At the r2SCAN level, the (11-20) surface of MoC (P-6m2) (WC-type structure, 16.0 Å slab, relaxed in the 1×1 cell, cut between atomic planes 1.46 Å apart, with Mo and C outermost on both sides) shows a work function Φ of 4.20 eV. Experimentally, MoC (phase not stated) has a work function of 3.8 eV. According to optB86b-vdW, a bilayer of α-In2Se3-type Al2Se3 (fourfold side down) in AbBcA CbBaC stacking (bottom-up stacking notation, uppercase anions) (remark: not checked against measurements; rough, as the gap is nearly or fully closed) has a valence-band maximum (VBM) vs. vacuum above the slab of -6.591 eV and an EC − E_vac,top of -6.507 eV. At the PBEsol ΔSCF on r2SCAN geometries level, a defect pair of a substitutional Zr impurity at the Y site and a substitutional Ge impurity at the Y site in C-type yttria (charge 0, on the Y site with 6 O at 2.28 Å and the Y site with 6 O at 2.25 to 2.33 Å, atom: O with 1 Zr at 2.10 Å and 2 Y at 2.20 to 2.21 Å, 2.1 Å from the defect) (remark: such values missed their lab check) shows an O 1s core-electron binding energy shift (ΔCEBE) relative to the pristine lattice of -0.32 eV. According to harmonic transition-state theory on RPBE//rev-vdW-DF2, the reaction Pt(MeCp)(CH3)3* + O* → Pt(CH3)3* + cyclo[C(CH3)(O)CHCHCHCH]* on Pt(111) (remark: only an estimate, as no saddle converged) has a log₁₀(k1/s⁻¹), forward step, per site with θ = 1 for each adsorbed reactant, T = 200 °C of 4.3, a log₁₀(k1/s⁻¹), forward step, per site with θ = 1 for each adsorbed reactant, T = 300 °C of 5.7, a log₁₀(k1/s⁻¹), forward step, per site with θ = 1 for each adsorbed reactant, T = 400 °C of 6.8 and a lg(k_rev/s⁻¹) at 300 °C, site-normalised, unit coverages of -8.0. At the PBE0-D3(BJ)/SMD//B3LYP-D4 level, the aqueous cleavage of the Hf-N bond of Hf(NH2)3-NHHf(NH2)3 (a cluster model of a nitrogen-rich nitride of Hf) by HF2⁻ (3 further explicit waters, etchant at 1 mol/L, a path on which the metal first binds the new group) (remark: this method missed its lab check; includes the metal's uptake of water; the metal may hold too few waters; forms with a further bridge, which can be much lower, were left out) shows a ΔG‡(TS2, H transfer) measured from the separated reactants at 25 °C of -358.7 kJ/mol and a Gibbs free energy of TS3 (Hf-F bond formation) relative to the separated reactants at 25 °C of -328.7 kJ/mol. According to r2SCAN, La-doped polar orthorhombic ZrO2 (Pca2₁) with La on 6.25% of cation sites and charge-compensating vacancies on 1.56% of O sites ((001) thin film, in-plane biaxial strain -3%, one Zr30La2O63 quasirandom supercell, homogeneous ferroelectric switching along the polar/spacer layer-exchange path) (remark: not checked against measurements) has an energy barrier to polarisation reversal, ΔEb of 48.0 meV per formula unit, a relative energy of the reversed state (initial state = 0, dopants not redistributed) of 42.6 meV per formula unit and a Psp (half the switching charge along c) of 51.5 μC cm⁻². At the PBEsol on r2SCAN geometries level, an extra Mo atom in amorphous Y2O3 (mean over cells' lowest sites) (remark: not checked against measurements; a learned potential made the glass) shows a (6+/5+) thermodynamic transition level above the valence band edge of 1.23 eV. At the HISS level, a Ge dangling bond (backed by three O) near the interface of nitrided GeO2 on Ge(001) (5.1 Å into the amorphous GeO2 from interface 1, total charge 0, reaction: Ge• + H2O → Ge-OH + H) (remark: one path at one site in one model; the released atom ends up bonded, not free; an end point may not be fully relaxed; more than one step, with one saddle converged; not checked against measurements) shows a forward barrier height of 1.76 eV. According to HSE06, a Mo substitutional in cubic diamond (carbon) (charge +1, spin 1/2, about C2v symmetry, nucleus: C with 4 C at 1.50 to 1.56 Å, 2.63 Å from the atom with the most spin, mean of 4 alike) has an isotropic ¹³C hyperfine coupling constant of 25.5 MHz, a ¹³C anisotropic hyperfine parameter b (A∥ = a + 2b) of 2.22 MHz, a site spin magnetisation (Voronoi-cell integration) of 0.016 electrons, a local s-channel spin population (PAW-sphere projection) of 0.004 electrons and a l = 1 component of the spin population in the atom's PAW sphere of 0.009 electrons. At the HSE06 at r2SCAN's lattice level, Zn on Sn's site next to interstitial H in rutile SnO2 (P42/mnm) (charge -1, C1 symmetry, local vibrational mode: the highest of 2, mainly a stretch of O-H) (remark: rough, as the stretch pulls hard on its neighbours) shows a harmonic wavenumber of 3514 cm^-1. According to TASK on r2SCAN+rVV10 geometries, HfS2 (P-3m1) with 11.1% of the Hf sites occupied by V (1.7×10²¹ cm⁻³) (layered bulk, periodic dopants (q = 0), undoped r2SCAN+rVV10 cell, w/o SOC) (remark: not checked against measurements) has a calculated mean energy of the lowest majority-spin V d gap level relative to the VBM of 0.15 eV, a calculated bottom of the lowest majority-spin V d level in the gap (above the valence band edge) of 0.03 eV, a calculated top of the lowest in-gap V d level in the majority-spin channel, above the VBM of 0.29 eV, a lowest majority-spin V-d gap level occupancy of 51 % and a share on V of the lowest majority-spin V d level in the gap of 72 %. At the rev-vdW-DF2 level, dissociation of adsorbed AlH3Cl into AlH2Cl* and H* on Al-terminated Ni2Al3(10-11) (remark: this method puts whole depositions too far uphill) shows a reaction energy for separately adsorbed reactants and products of -0.08 eV.